compound	system	functional	remark	core-level C 1s binding-energy shift (relative to C bonded to 3 H and N in gaseous Hf(NEtMe)4) [eV]	initial-state part of the C 1s shift (relative to C bonded to 3 H and N in gaseous Hf(NEtMe)4) [eV]	final-state (screening) part of the C 1s shift (relative to C bonded to 3 H and N in gaseous Hf(NEtMe)4) [eV]
dehydrated a-SiO₂ surface carrying free OH groups (1.4 per nm²) alongside strained, exposed Si atoms	C atom (in C6H16HfN2; bonded to 3 H and N; C-N 1.44 Å) of reacted Hf(NEtMe)4 (split into C6H16HfN2 (on O and Si) and 2 × C3H8N (on Si)), adsorbate coverage of 0.69 per nm²	r2SCAN ΔSCF on r2SCAN+rVV10 geometries	not checked against measurements; one small patch, and a learned potential made the glass; the surface is metastable, as it has a lower form; other products may be lower	0.54	0.99	-0.45